Computed values

MgCaO2 (space group R-3m), -2.4% biaxial strain in the (0001) plane
functional: r²SCAN+D3(BJ)
static dielectric constant ε0: 11.2

ordered K0.75Rb0.25I (space group Cmmm)
functional: DFT-PBEsol
static dielectric constant ε0: 5.5

Na2BaSrAs2 (space group P-4m2)
functional: PBEsol+D3(BJ)
remark: doubtful
static dielectric constant ε0: 10.3

Lu2AlInO6 (space group P21/c)
functional: DFT-PBEsol
static dielectric constant ε0: 20.1

Ba4H4At3Cl (space group I4mm)
functional: DFT-r2SCAN
static dielectric constant ε0: 9.8

Cs2MgPbSe2S2 (space group C2)
functional: DFT-PBEsol
remark: doubtful
static dielectric constant ε0: 9.1

strontium disilicide (SrSi2) (space group Pnma)
functional: DFT-r2SCAN
remark: doubtful
static dielectric constant ε0: 18.4

caesium niobate (CsNbO3) (space group P4mm)
functional: DFT-PBEsol
static dielectric constant ε0: 29.9

beryllium telluride (BeTe) (space group P42/mnm), +1% [110] uniaxial strain
functional: DFT-r2SCAN
static dielectric constant ε0: 7.9

Rb2AuCuSe2 (space group C2/m), +1% [001] uniaxial strain
functional: DFT-r2SCAN
static dielectric constant ε0: 7.3

MgGa2Se2Te2 (space group C2)
functional: DFT-PBEsol
static dielectric constant ε0: 11.1

K2TlTaSe4 (space group I-42m)
functional: DFT-r2SCAN
static dielectric constant ε0: 12.4

Ba2SrY4O9 (space group R3)
functional: DFT-r2SCAN
static dielectric constant ε0: 16.7

Li2CaMgCl6 (space group R3)
functional: DFT-r2SCAN
static dielectric constant ε0: 8.5

Cs4KH5 (space group R-3m)
functional: DFT-PBEsol
static dielectric constant ε0: 9.7

calcium monoaluminate (CaAl2O4) (space group P21/m), -1.2% [100] uniaxial strain
functional: DFT-PBEsol
static dielectric constant ε0: 10.3

BaYAgS2Se (space group Cmcm)
functional: DFT-PBEsol
static dielectric constant ε0: 18.1

CsRbBr2F2 (space group I4mm)
functional: DFT-r2SCAN
static dielectric constant ε0: 8.5

GaAl2BN4 (space group P3m1)
functional: DFT-PBEsol
static dielectric constant ε0: 11.6

K2InBiCl6 (space group R3), shear strain of +3.38% between the [11-20] and [0001] directions
functional: DFT-PBEsol
static dielectric constant ε0: 15.2

rhombohedral Ba2BiSbO6, under biaxial strain of +1% in the (0001) plane
functional: DFT-PBEsol
static dielectric constant ε0: 32.8

tetragonal YNbO4 (space group I41/a)
functional: DFT-PBEsol
static dielectric constant ε0: 21.0

KHF2 (space group R-3m)
functional: DFT-r2SCAN
static dielectric constant ε0: 5.0

Be2ZnHgS4 (space group P-42m), under biaxial strain of -1% in the (001) plane
functional: DFT-r2SCAN
static dielectric constant ε0: 10.1

LaBi2O4Br (space group P4/mmm), -1.6% [100] uniaxial strain
functional: DFT-r2SCAN
static dielectric constant ε0: 31.1

Pb2CdS2Se (space group Cm), under biaxial strain of +3% in the (001) plane
functional: DFT-r2SCAN
static dielectric constant ε0: 43.6

ZnHfO3 (space group R-3)
functional: DFT-PBEsol
static dielectric constant ε0: 20.9

Au2SiS3 (space group Cmc21)
functional: DFT-PBEsol
static dielectric constant ε0: 7.9

Cs2TiBr5I (space group I4mm), under biaxial strain of +1% in the (110) plane
functional: DFT-r2SCAN
static dielectric constant ε0: 7.5

LN-type zinc tin trioxide, +3% [1-100] uniaxial strain
functional: DFT-PBEsol
remark: doubtful
static dielectric constant ε0: 17.6

ordered BaSe0.5Te0.5 (space group R-3m)
functional: DFT-r2SCAN
static dielectric constant ε0: 12.1

zinc(II) sulfide (ZnS) (space group R3m), using the ZnSe cell parameters
functional: DFT-PBEsol
static dielectric constant ε0: 11.6
observed: unstrained ZnS (cubic, F-43m): static permittivity = 8.4